First-principles data

Formula  Case  Functional  Remark  Result
bare α-Al2O3(0001)  C atom (in C4H10AlO; bonded to 3 H and Al, and to Al of the surface) of reacted AlMe2(OiPr) (split into C4H10AlO (on Al and O) and CH3 (on Al)), coverage 0.73 per nm²  PBEsol ΔSCF on r2SCAN+rVV10 geometries  its lab check passed, but had no case like this; other products may be lower  C 1s XPS binding energy referred to the vacuum level of the surface before adsorption and calibrated to a single measured peak 289.83 eV
*CH3NH2 → *CH2NH2 + *H over Ru(10-11)  -  RPBE//rev-vdW-DF2  not checked against measurements  reaction energy E_rxn, non-interacting separate adsorbates -0.04 eV